According to r2SCAN with spin–orbit coupling, NbReSi in Ima2 (r2SCAN structure, axes c < a < b) has a product ρλ of resistivity and mean free path (constant mean free path, along a) of 32.2 ×10⁻¹⁶ Ω m², a product ρλ of resistivity and mean free path (constant mean free path, along b) of 39.1 ×10⁻¹⁶ Ω m², a product ρλ of resistivity and mean free path (constant mean free path, along c) of 48.3 ×10⁻¹⁶ Ω m² and a product ρλ of resistivity and mean free path (constant mean free path, from the conductivity's mean over directions) of 38.8 ×10⁻¹⁶ Ω m².
At the LAK level, eta2-AlCu in C2/m (remark: not checked against measurements) shows a product ρλ of resistivity and mean free path (constant mean free path, xx, along a) of 14.9 ×10⁻¹⁶ Ω m², a product ρλ of resistivity and mean free path (constant mean free path, yy, along b) of 11.0 ×10⁻¹⁶ Ω m², a product ρλ of resistivity and mean free path (constant mean free path, zz) of 12.2 ×10⁻¹⁶ Ω m², a product ρλ of resistivity and mean free path (constant mean free path, xz) of 1.98 ×10⁻¹⁶ Ω m² and a product ρλ of resistivity and mean free path (constant mean free path, averaged over directions) of 12.3 ×10⁻¹⁶ Ω m².
At the LAK level, Pd2YGe in Pnma (r2SCAN-optimized geometry, lattice parameters a > b > c) shows a product ρλ of resistivity and mean free path (constant mean free path, along a) of 34.4 ×10⁻¹⁶ Ω m², a product ρλ of resistivity and mean free path (constant mean free path, along b) of 22.1 ×10⁻¹⁶ Ω m², a product ρλ of resistivity and mean free path (constant mean free path, along c) of 53.9 ×10⁻¹⁶ Ω m² and a product ρλ of resistivity and mean free path (constant mean free path, from the conductivity's mean over directions) of 32.3 ×10⁻¹⁶ Ω m².
At the r2SCAN meta-GGA level, Ga3Pt5 in Cmmm (structure optimized with r2SCAN, axes chosen so that b > a > c) (remark: the lattice has imaginary phonons at 295 K in one or more functionals) shows a product ρλ of resistivity and mean free path (constant mean free path, along a) of 10.1 ×10⁻¹⁶ Ω m², a product ρλ of resistivity and mean free path (constant mean free path, along b) of 30.8 ×10⁻¹⁶ Ω m², a product ρλ of resistivity and mean free path (constant mean free path, along c) of 13.4 ×10⁻¹⁶ Ω m² and a product ρλ of resistivity and mean free path (constant mean free path, from the conductivity's mean over directions) of 14.6 ×10⁻¹⁶ Ω m².
According to r2SCAN meta-GGA, FeSi-type AlPd (remark: not checked against measurements) has a product ρλ of resistivity and mean free path (constant mean free path) of 18.4 ×10⁻¹⁶ Ω m².
According to r2SCAN with spin–orbit coupling, Ni4W in I4/m (r²SCAN geometry) has a product ρλ of resistivity and mean free path (constant mean free path, along a) of 15.9 ×10⁻¹⁶ Ω m², a product ρλ of resistivity and mean free path (constant mean free path, along c) of 8.84 ×10⁻¹⁶ Ω m² and a product ρλ of resistivity and mean free path (constant mean free path, from the conductivity's mean over directions) of 12.6 ×10⁻¹⁶ Ω m².
According to RPBE, Li2IrIn in F-43m (remark: not checked against measurements) has a product ρλ of resistivity and mean free path (constant mean free path) of 12.1 ×10⁻¹⁶ Ω m².
At the r2SCAN meta-GGA level, Heusler GaNi2Sc (r²SCAN geometry) shows a product ρλ of resistivity and mean free path (constant mean free path) of 8.72 ×10⁻¹⁶ Ω m².